Simulation summary

Q: What does DFT (r2SCAN) give for c-Ge (Fd-3m) at a substitutional Ti doping level of 6.8×10²⁰ cm⁻³ (atomic fraction 1.56%) (periodic neutral impurities, r2SCAN lattice of the undoped host, spin-orbit coupling neglected, conduction band minimum taken at the L point) (remark: not checked against measurements)?
A: The CBM-referenced Gamma-valley energy of the dopant-free host is -0.062 eV, the Gamma-valley energy shift with respect to the CB edge due to doping is 0.007 eV and the undoped-host conduction valley offset from the CBM at 0.81 along Γ→X is 0.346 eV.